Relaxed structures from a DFT study of Al(N(CH3)2)2(Me-amd) adsorbed on Al/Ru-terminated RuAl(110)

They can include metastable forms and reference structures, such as a clean host or a free molecule. Learned potentials proposed many of the starting structures, and made any amorphous part.

A slab (Al57C8H21N4Ru56), relaxed in rev-vdW-DF2 with the first 56 atoms held:
146
Lattice="14.6617 0 0 -4.8872 12.0953 0 0 0 27.5" pbc="T T F"
Al 3.665 0 6
Al 10.996 0 6
Ru 1.222 0.864 6
Ru 8.553 0.864 6
Al 6.109 1.728 6
Al 13.44 1.728 6
Ru 3.665 2.592 6
Ru 10.996 2.592 6
Al 1.222 3.456 6
Al 8.553 3.456 6
Ru -1.222 4.32 6
Ru 6.109 4.32 6
Al 3.665 5.184 6
Al 10.996 5.184 6
Ru 1.222 6.048 6
Ru 8.553 6.048 6
Al -1.222 6.912 6
Al 6.109 6.912 6
Ru 3.665 7.776 6
Ru 10.996 7.776 6
Al 1.222 8.639 6
Al 8.553 8.639 6
Ru -1.222 9.503 6
Ru 6.109 9.503 6
Al -3.665 10.367 6
Al 3.665 10.367 6
Ru 1.222 11.231 6
Ru 8.553 11.231 6
Al 0 0 8.116
Al 7.331 0 8.116
Ru 4.887 0.864 8.116
Ru 12.218 0.864 8.116
Al 2.444 1.728 8.116
Al 9.774 1.728 8.116
Ru 0 2.592 8.116
Ru 7.331 2.592 8.116
Al 4.887 3.456 8.116
Al 12.218 3.456 8.116
Ru 2.444 4.32 8.116
Ru 9.774 4.32 8.116
Al 0 5.184 8.116
Al 7.331 5.184 8.116
Ru -2.444 6.048 8.116
Ru 4.887 6.048 8.116
Al 2.444 6.912 8.116
Al 9.774 6.912 8.116
Ru 0 7.776 8.116
Ru 7.331 7.776 8.116
Al -2.444 8.639 8.116
Al 4.887 8.639 8.116
Ru 2.444 9.503 8.116
Ru 9.774 9.503 8.116
Al 0 10.367 8.116
Al 7.331 10.367 8.116
Ru -2.444 11.231 8.116
Ru 4.887 11.231 8.116
Ru 1.237 0.841 10.2
Ru 8.565 0.887 10.182
Al 6.093 1.717 10.221
Al 13.45 1.73 10.194
Ru 3.679 2.596 10.224
Ru 11 2.589 10.21
Al 1.221 3.452 10.203
Al 8.559 3.468 10.204
Ru -1.227 4.326 10.215
Ru 6.112 4.313 10.217
Al 3.667 5.19 10.2
Al 10.993 5.179 10.224
Ru 1.22 6.047 10.216
Ru 8.541 6.054 10.206
Al -1.22 6.921 10.215
Al 6.093 6.901 10.213
Ru 3.66 7.788 10.216
Ru 10.983 7.771 10.196
Al 1.208 8.625 10.22
Al 8.57 8.649 10.228
Ru -1.223 9.54 10.211
Ru 6.112 9.489 10.203
Al 3.681 10.387 10.183
Ru 8.547 11.223 10.204
Al 6.105 12.088 10.206
Al 3.688 0.021 10.284
Al -3.693 10.344 10.272
Ru 1.212 11.214 10.254
Al 7.358 0.061 12.226
Al -2.447 8.635 12.197
Ru 12.218 0.882 12.283
Al 9.774 1.718 12.341
Al 2.421 1.784 12.272
Ru -0.026 2.582 12.292
Ru 7.344 2.602 12.289
Al 12.199 3.47 12.35
Ru 2.454 4.338 12.299
Ru 9.749 4.306 12.316
Al 0.007 5.152 12.345
Al 7.319 5.189 12.344
Ru -2.421 6.042 12.332
Ru 4.867 6.011 12.318
Al 2.451 6.917 12.349
Al 9.805 6.889 12.296
Ru 0.02 7.737 12.339
Ru 7.353 7.76 12.288
Al 4.946 8.602 12.343
Ru 2.538 9.492 12.265
Al 7.306 10.374 12.3
Ru 4.878 11.223 12.298
Al 9.766 12.077 12.26
Al 4.898 3.408 12.35
Al -0.007 10.288 12.372
Ru -2.478 11.278 12.424
Ru 4.807 0.822 12.54
Ru 9.717 9.463 12.529
N 0.237 11.329 14.039
H -2.522 6.661 14.303
H -0.339 8.283 14.272
H 2.037 10.287 14.392
C 4.13 0.08 14.531
Al -3.135 9.917 14.469
N -2.115 11.67 14.585
H 1.951 1.553 14.842
N 9.619 9.782 14.789
H 8.938 11.826 14.752
C 1.443 11.108 14.859
H 2.099 11.989 14.945
H 9.535 7.665 15.058
H 0.852 0.226 15.188
H 7.709 10.633 15.156
C 1.893 0.536 15.283
H 8.007 8.504 15.303
C -0.782 8.609 15.311
C 8.777 10.884 15.294
C -2.589 7.136 15.364
N -2.203 8.516 15.35
H 5.571 1.389 15.461
C 9.097 8.575 15.471
H -0.44 9.635 15.454
C 4.552 1.029 15.642
H 3.908 1.911 15.698
H 11.052 6.961 15.705
H 1.17 10.773 15.874
H -1.898 6.532 15.975
H -0.293 7.935 16.035
H 2.141 0.595 16.356
H 8.95 11.051 16.376
H 4.526 0.52 16.627
H 9.283 8.619 16.563

A slab (Al57C8H21N4Ru56), relaxed in rev-vdW-DF2 with the first 56 atoms held:
146
Lattice="14.6617 0 0 -4.8872 12.0953 0 0 0 27.5" pbc="T T F"
Al 3.665 0 6
Al 10.996 0 6
Ru 1.222 0.864 6
Ru 8.553 0.864 6
Al 6.109 1.728 6
Al 13.44 1.728 6
Ru 3.665 2.592 6
Ru 10.996 2.592 6
Al 1.222 3.456 6
Al 8.553 3.456 6
Ru -1.222 4.32 6
Ru 6.109 4.32 6
Al 3.665 5.184 6
Al 10.996 5.184 6
Ru 1.222 6.048 6
Ru 8.553 6.048 6
Al -1.222 6.912 6
Al 6.109 6.912 6
Ru 3.665 7.776 6
Ru 10.996 7.776 6
Al 1.222 8.639 6
Al 8.553 8.639 6
Ru -1.222 9.503 6
Ru 6.109 9.503 6
Al -3.665 10.367 6
Al 3.665 10.367 6
Ru 1.222 11.231 6
Ru 8.553 11.231 6
Al 0 0 8.116
Al 7.331 0 8.116
Ru 4.887 0.864 8.116
Ru 12.218 0.864 8.116
Al 2.444 1.728 8.116
Al 9.774 1.728 8.116
Ru 0 2.592 8.116
Ru 7.331 2.592 8.116
Al 4.887 3.456 8.116
Al 12.218 3.456 8.116
Ru 2.444 4.32 8.116
Ru 9.774 4.32 8.116
Al 0 5.184 8.116
Al 7.331 5.184 8.116
Ru -2.444 6.048 8.116
Ru 4.887 6.048 8.116
Al 2.444 6.912 8.116
Al 9.774 6.912 8.116
Ru 0 7.776 8.116
Ru 7.331 7.776 8.116
Al -2.444 8.639 8.116
Al 4.887 8.639 8.116
Ru 2.444 9.503 8.116
Ru 9.774 9.503 8.116
Al 0 10.367 8.116
Al 7.331 10.367 8.116
Ru -2.444 11.231 8.116
Ru 4.887 11.231 8.116
Al 3.676 0.007 10.211
Ru 1.231 0.862 10.209
Ru 8.553 0.861 10.21
Al 6.112 1.731 10.204
Al 13.441 1.726 10.216
Ru 3.666 2.593 10.211
Ru 10.999 2.593 10.21
Al 1.221 3.455 10.204
Al 8.547 3.456 10.207
Ru -1.223 4.319 10.213
Ru 6.097 4.327 10.205
Al 3.653 5.178 10.21
Al 10.992 5.187 10.192
Ru 1.216 6.046 10.211
Ru 8.543 6.059 10.212
Al -1.223 6.918 10.207
Al 6.123 6.928 10.238
Ru 3.665 7.765 10.207
Ru 10.986 7.787 10.21
Al 1.22 8.639 10.207
Ru -1.223 9.517 10.203
Ru 6.117 9.492 10.21
Al -3.682 10.36 10.239
Al 3.665 10.361 10.213
Ru 1.226 11.233 10.213
Ru 8.563 11.22 10.211
Al 6.115 12.093 10.193
Al 8.551 8.64 10.291
Al 14.647 0.02 12.294
Ru 12.192 0.846 12.303
Ru 4.916 0.878 12.309
Al 2.465 1.718 12.339
Al 9.756 1.758 12.313
Ru 0.024 2.601 12.305
Ru 7.318 2.588 12.305
Al 12.235 3.429 12.343
Al 4.874 3.465 12.343
Ru 2.421 4.307 12.311
Ru 9.797 4.339 12.289
Al -0.015 5.197 12.342
Al 7.333 5.158 12.295
Ru 4.876 6.042 12.29
Ru 12.197 6.027 12.287
Al 2.442 6.898 12.338
Al 9.746 6.95 12.283
Ru 0.007 7.779 12.305
Al -2.415 8.625 12.286
Al 4.869 8.66 12.295
Ru 2.427 9.489 12.309
Al 7.371 10.313 12.259
Al -0.002 10.377 12.342
Ru -2.431 11.236 12.294
Ru 4.907 11.249 12.288
Al 2.461 12.078 12.346
Ru 7.276 7.736 12.544
Ru 9.837 9.538 12.538
H 11.971 0.346 14.559
N 7.247 7.503 14.74
N 10.129 9.464 14.726
H 5.58 11.476 14.658
H 8.911 6.175 14.939
H 10.736 7.424 14.92
Al 8.255 9.122 14.892
H -3.103 11.033 14.911
H 5.266 6.759 14.975
H -2.602 8.603 15.018
H 7.32 5.397 15.062
H 5.408 8.538 15.055
H 9.854 11.554 15.055
C 6.493 11.764 15.232
C 7.888 6.311 15.321
C 5.901 7.596 15.334
C 11.002 8.424 15.294
C -4.102 10.749 15.306
N 7.263 10.615 15.612
H 11.057 0.276 16.091
H 7.918 6.389 16.425
H 5.962 7.541 16.44
H 10.936 8.428 16.399
H -4.031 10.671 16.41
C 7.511 10.27 16.893
N 8.24 9.169 16.954
H 9.255 7.669 17.981
H 7.406 12.079 18.046
H 5.915 11.121 18.051
C 7.012 11.051 18.072
C 8.664 8.568 18.2
H 7.814 8.254 18.832
H 9.303 9.241 18.801
H 7.315 10.586 19.015

A slab (Al57C8H21N4Ru56), relaxed in rev-vdW-DF2 with the first 56 atoms held:
146
Lattice="14.6617 0 0 -4.8872 12.0953 0 0 0 27.5" pbc="T T F"
Al 3.665 0 6
Al 10.996 0 6
Ru 1.222 0.864 6
Ru 8.553 0.864 6
Al 6.109 1.728 6
Al 13.44 1.728 6
Ru 3.665 2.592 6
Ru 10.996 2.592 6
Al 1.222 3.456 6
Al 8.553 3.456 6
Ru -1.222 4.32 6
Ru 6.109 4.32 6
Al 3.665 5.184 6
Al 10.996 5.184 6
Ru 1.222 6.048 6
Ru 8.553 6.048 6
Al -1.222 6.912 6
Al 6.109 6.912 6
Ru 3.665 7.776 6
Ru 10.996 7.776 6
Al 1.222 8.639 6
Al 8.553 8.639 6
Ru -1.222 9.503 6
Ru 6.109 9.503 6
Al -3.665 10.367 6
Al 3.665 10.367 6
Ru 1.222 11.231 6
Ru 8.553 11.231 6
Al 0 0 8.116
Al 7.331 0 8.116
Ru 4.887 0.864 8.116
Ru 12.218 0.864 8.116
Al 2.444 1.728 8.116
Al 9.774 1.728 8.116
Ru 0 2.592 8.116
Ru 7.331 2.592 8.116
Al 4.887 3.456 8.116
Al 12.218 3.456 8.116
Ru 2.444 4.32 8.116
Ru 9.774 4.32 8.116
Al 0 5.184 8.116
Al 7.331 5.184 8.116
Ru -2.444 6.048 8.116
Ru 4.887 6.048 8.116
Al 2.444 6.912 8.116
Al 9.774 6.912 8.116
Ru 0 7.776 8.116
Ru 7.331 7.776 8.116
Al -2.444 8.639 8.116
Al 4.887 8.639 8.116
Ru 2.444 9.503 8.116
Ru 9.774 9.503 8.116
Al 0 10.367 8.116
Al 7.331 10.367 8.116
Ru -2.444 11.231 8.116
Ru 4.887 11.231 8.116
Al 11 -0.001 10.2
Ru 1.221 0.863 10.211
Ru 8.56 0.871 10.199
Al 6.11 1.721 10.198
Al 13.437 1.733 10.193
Ru 3.667 2.594 10.21
Ru 10.985 2.59 10.194
Al 1.22 3.453 10.199
Al 8.545 3.455 10.215
Ru 6.104 4.319 10.206
Al 3.666 5.199 10.194
Al 11.002 5.183 10.215
Ru 8.543 6.034 10.19
Al 6.103 6.915 10.198
Ru 3.655 7.794 10.201
Ru 11.014 7.768 10.212
Al 8.553 8.632 10.204
Ru -1.218 9.485 10.223
Ru 6.116 9.507 10.206
Al -3.66 10.363 10.193
Al 3.683 10.378 10.218
Ru 1.239 11.215 10.202
Ru 8.554 11.229 10.206
Al -1.218 12.093 10.206
Ru -1.206 4.352 10.251
Ru 1.191 6.041 10.265
Al -1.209 6.916 10.328
Al 1.195 8.615 10.26
Al 12.224 3.431 12.237
Al 7.36 0.012 12.301
Ru 4.904 0.887 12.299
Ru 12.21 0.86 12.289
Al 2.466 1.694 12.343
Al 9.768 1.746 12.335
Ru 0.028 2.54 12.278
Ru 7.318 2.576 12.303
Al 4.916 3.471 12.344
Ru 2.494 4.275 12.267
Ru 9.763 4.324 12.304
Al 7.333 5.173 12.333
Ru 4.901 6.061 12.295
Al 2.463 6.888 12.271
Al 9.694 6.943 12.251
Ru 7.29 7.772 12.299
Al -2.4 8.607 12.333
Al 4.87 8.667 12.315
Ru 2.433 9.519 12.313
Ru 9.795 9.514 12.287
Al 7.354 10.348 12.342
Al -0.045 10.44 12.276
Ru -2.478 11.213 12.297
Ru 4.937 11.266 12.303
Al 9.754 12.081 12.336
Al 0.033 5.179 12.507
Ru 12.079 6.016 12.459
Ru 0.071 7.896 12.692
H 2.711 8.905 14.076
Al -1.182 6.451 14.521
H -1.114 3.193 14.579
H 10.061 4.529 14.558
H 1.756 10.449 14.564
N 0.067 4.973 14.663
N 11.624 5.989 14.698
N 0.686 8.584 14.711
H 9.747 7.017 14.801
C 1.908 9.371 14.753
H 11.687 3.871 14.94
H 2.14 4.634 15.034
H 1.654 6.354 15.009
H 11.179 8.06 14.979
H 0.58 2.954 15.07
C 11.024 4.724 15.113
C -0.287 3.635 15.161
C 10.772 7.068 15.222
C 1.339 5.348 15.313
H 2.454 9.287 15.709
C 0.065 8.466 15.889
N -0.902 7.555 16.025
H -0.588 3.653 16.227
H 10.752 4.748 16.19
H 10.671 6.982 16.321
H 1.237 5.33 16.416
H 0.75 10.339 16.726
C 0.429 9.345 17.061
H -2.044 6.337 17.274
C -1.467 7.269 17.337
H -2.152 8.059 17.69
H 1.247 8.909 17.658
H -0.433 9.47 17.726
H -0.686 7.121 18.102

A slab (Al57C8H21N4Ru56), relaxed in rev-vdW-DF2 with the first 56 atoms held:
146
Lattice="14.6617 0 0 -4.8872 12.0953 0 0 0 27.5" pbc="T T F"
Al 3.665 0 6
Al 10.996 0 6
Ru 1.222 0.864 6
Ru 8.553 0.864 6
Al 6.109 1.728 6
Al 13.44 1.728 6
Ru 3.665 2.592 6
Ru 10.996 2.592 6
Al 1.222 3.456 6
Al 8.553 3.456 6
Ru -1.222 4.32 6
Ru 6.109 4.32 6
Al 3.665 5.184 6
Al 10.996 5.184 6
Ru 1.222 6.048 6
Ru 8.553 6.048 6
Al -1.222 6.912 6
Al 6.109 6.912 6
Ru 3.665 7.776 6
Ru 10.996 7.776 6
Al 1.222 8.639 6
Al 8.553 8.639 6
Ru -1.222 9.503 6
Ru 6.109 9.503 6
Al -3.665 10.367 6
Al 3.665 10.367 6
Ru 1.222 11.231 6
Ru 8.553 11.231 6
Al 0 0 8.116
Al 7.331 0 8.116
Ru 4.887 0.864 8.116
Ru 12.218 0.864 8.116
Al 2.444 1.728 8.116
Al 9.774 1.728 8.116
Ru 0 2.592 8.116
Ru 7.331 2.592 8.116
Al 4.887 3.456 8.116
Al 12.218 3.456 8.116
Ru 2.444 4.32 8.116
Ru 9.774 4.32 8.116
Al 0 5.184 8.116
Al 7.331 5.184 8.116
Ru -2.444 6.048 8.116
Ru 4.887 6.048 8.116
Al 2.444 6.912 8.116
Al 9.774 6.912 8.116
Ru 0 7.776 8.116
Ru 7.331 7.776 8.116
Al -2.444 8.639 8.116
Al 4.887 8.639 8.116
Ru 2.444 9.503 8.116
Ru 9.774 9.503 8.116
Al 0 10.367 8.116
Al 7.331 10.367 8.116
Ru -2.444 11.231 8.116
Ru 4.887 11.231 8.116
Ru 1.222 0.864 10.205
Ru 8.559 0.867 10.209
Al 6.12 1.725 10.203
Al 13.437 1.722 10.196
Ru 3.68 2.595 10.198
Ru 10.993 2.589 10.21
Al 1.226 3.461 10.202
Al 8.553 3.459 10.206
Ru -1.23 4.314 10.211
Ru 6.108 4.318 10.212
Al 3.664 5.189 10.202
Al 10.989 5.18 10.202
Ru 1.212 6.045 10.214
Ru 8.54 6.049 10.203
Al -1.21 6.92 10.212
Al 6.097 6.908 10.21
Ru 3.66 7.791 10.205
Ru 10.987 7.78 10.195
Al 1.207 8.625 10.234
Al 8.572 8.645 10.241
Ru -1.211 9.53 10.234
Ru 6.116 9.495 10.203
Al 3.671 10.378 10.209
Ru 1.204 11.222 10.247
Ru 8.564 11.215 10.203
Al -1.236 12.093 10.225
Al 6.115 12.089 10.203
Al -3.656 10.368 10.292
Al -2.448 8.63 12.207
Al 7.348 0 12.328
Ru 4.91 0.846 12.282
Ru 12.224 0.87 12.291
Al 9.779 1.731 12.346
Al 2.452 1.796 12.281
Ru -0.019 2.585 12.285
Ru 7.346 2.592 12.303
Al 4.892 3.438 12.345
Al 12.202 3.455 12.342
Ru 2.447 4.334 12.303
Ru 9.767 4.317 12.308
Al -0.002 5.171 12.331
Al 7.327 5.178 12.346
Ru 4.887 6.024 12.306
Ru 12.215 6.033 12.28
Al 2.466 6.895 12.289
Al 9.782 6.895 12.283
Ru 7.32 7.76 12.297
Al 4.904 8.636 12.332
Ru 2.478 9.485 12.292
Al 7.334 10.36 12.302
Ru 4.919 11.248 12.303
Al 9.767 12.063 12.266
Ru 0.034 7.742 12.407
Ru 9.76 9.467 12.52
Al -0.087 10.314 12.475
Ru -2.413 11.35 12.498
H 2.051 10.012 14.144
N 0.102 9.101 14.217
Al -3.194 9.969 14.456
H 0.538 0.788 14.766
C 1.457 9.275 14.776
N 9.632 9.512 14.805
N -2.55 11.72 14.804
H 8.153 7.993 14.882
H 2.032 8.351 14.912
H 9.826 7.392 14.989
H 8.931 11.524 15.005
H 4.136 0.712 15.125
H 2.012 1.706 15.099
C -0.719 8.379 15.065
H 7.687 10.28 15.194
H -0.58 11.035 15.223
C 1.506 0.738 15.282
H 0.783 6.847 15.318
C 9.16 8.208 15.297
N -1.974 8.753 15.366
C 8.744 10.523 15.408
C -1.241 11.871 15.463
H 1.409 9.81 15.746
C -0.102 7.231 15.835
H -0.812 6.4 15.929
H 11.718 7.002 16.16
H 1.328 0.65 16.372
H 9.074 8.205 16.403
C -2.619 8.013 16.462
H 8.872 10.547 16.509
H -1.366 11.927 16.563
H 11.158 8.571 16.787
H 0.191 7.543 16.853
H -1.952 7.92 17.329

A slab (Al57C8H21N4Ru56), relaxed in rev-vdW-DF2 with the first 56 atoms held:
146
Lattice="14.6617 0 0 -4.8872 12.0953 0 0 0 27.5" pbc="T T F"
Al 3.665 0 6
Al 10.996 0 6
Ru 1.222 0.864 6
Ru 8.553 0.864 6
Al 6.109 1.728 6
Al 13.44 1.728 6
Ru 3.665 2.592 6
Ru 10.996 2.592 6
Al 1.222 3.456 6
Al 8.553 3.456 6
Ru -1.222 4.32 6
Ru 6.109 4.32 6
Al 3.665 5.184 6
Al 10.996 5.184 6
Ru 1.222 6.048 6
Ru 8.553 6.048 6
Al -1.222 6.912 6
Al 6.109 6.912 6
Ru 3.665 7.776 6
Ru 10.996 7.776 6
Al 1.222 8.639 6
Al 8.553 8.639 6
Ru -1.222 9.503 6
Ru 6.109 9.503 6
Al -3.665 10.367 6
Al 3.665 10.367 6
Ru 1.222 11.231 6
Ru 8.553 11.231 6
Al 0 0 8.116
Al 7.331 0 8.116
Ru 4.887 0.864 8.116
Ru 12.218 0.864 8.116
Al 2.444 1.728 8.116
Al 9.774 1.728 8.116
Ru 0 2.592 8.116
Ru 7.331 2.592 8.116
Al 4.887 3.456 8.116
Al 12.218 3.456 8.116
Ru 2.444 4.32 8.116
Ru 9.774 4.32 8.116
Al 0 5.184 8.116
Al 7.331 5.184 8.116
Ru -2.444 6.048 8.116
Ru 4.887 6.048 8.116
Al 2.444 6.912 8.116
Al 9.774 6.912 8.116
Ru 0 7.776 8.116
Ru 7.331 7.776 8.116
Al -2.444 8.639 8.116
Al 4.887 8.639 8.116
Ru 2.444 9.503 8.116
Ru 9.774 9.503 8.116
Al 0 10.367 8.116
Al 7.331 10.367 8.116
Ru -2.444 11.231 8.116
Ru 4.887 11.231 8.116
Al 11.004 0.002 10.208
Ru 1.237 0.861 10.2
Ru 8.556 0.858 10.211
Al 6.123 1.74 10.212
Al 13.443 1.723 10.216
Ru 3.676 2.587 10.207
Ru 10.999 2.588 10.219
Al 1.221 3.455 10.226
Al 8.55 3.454 10.198
Ru -1.219 4.317 10.216
Ru 6.105 4.333 10.218
Al 3.653 5.171 10.197
Al 10.995 5.185 10.203
Ru 1.218 6.049 10.212
Ru 8.54 6.049 10.21
Al -1.229 6.914 10.191
Al 6.133 6.93 10.239
Ru 3.668 7.758 10.21
Ru 10.98 7.792 10.205
Al 1.227 8.647 10.21
Ru -1.224 9.515 10.205
Ru 6.104 9.498 10.202
Al 3.653 10.355 10.196
Ru 1.219 11.246 10.208
Ru 8.564 11.207 10.196
Al -1.238 12.086 10.236
Al 8.537 8.63 10.272
Al -3.657 10.378 10.294
Al 9.778 12.083 12.211
Al 7.314 0.022 12.344
Ru 4.892 0.875 12.291
Ru 12.199 0.883 12.327
Al 2.427 1.746 12.293
Al 9.769 1.706 12.344
Ru -0.018 2.585 12.338
Ru 7.355 2.624 12.313
Al 4.902 3.446 12.343
Al 12.211 3.473 12.344
Ru 2.466 4.331 12.317
Ru 9.762 4.303 12.292
Al 0.021 5.162 12.346
Al 7.32 5.23 12.349
Ru 4.854 6.03 12.276
Ru -2.415 6.06 12.29
Al 2.423 6.928 12.344
Al 9.785 6.861 12.274
Ru -0.022 7.757 12.286
Al 4.904 8.618 12.303
Al -2.46 8.679 12.256
Ru 2.458 9.511 12.309
Al 0.027 10.356 12.308
Al 7.31 10.399 12.254
Ru 4.848 11.212 12.279
Ru 7.378 7.824 12.508
Ru 9.727 9.46 12.483
Ru -2.388 11.268 12.534
H 12.548 0.461 14.244
H 0.04 1.916 14.478
Al -4.128 10.824 14.5
N 7.505 8.208 14.628
H -3.081 7.95 14.733
N 9.735 9.036 14.71
H 5.722 7.119 14.809
N -2.253 11.097 14.809
H -1.565 9.067 14.895
H 2.594 1.128 15.008
H 10.164 6.973 15.115
H 7.667 10.958 15.072
H 4.197 0.392 15.15
H -0.333 10.287 15.22
C 8.021 11.988 15.198
C 10.623 7.967 15.266
C 8.469 8.76 15.307
C 3.127 0.26 15.404
C 6.299 7.84 15.398
C -1.399 10.037 15.376
N 9.434 12.092 15.374
C 0.011 1.389 15.503
H 5.666 8.728 15.567
H 12.341 0.381 16.011
H 0.987 1.543 15.968
H -0.749 1.939 16.085
H 10.815 8.112 16.344
H 6.556 7.386 16.367
H 3.032 0.24 16.509
H -1.569 9.938 16.467
C 8.366 9.037 16.79
H 7.407 9.512 17.042
H 9.176 9.707 17.104
H 8.429 8.107 17.378
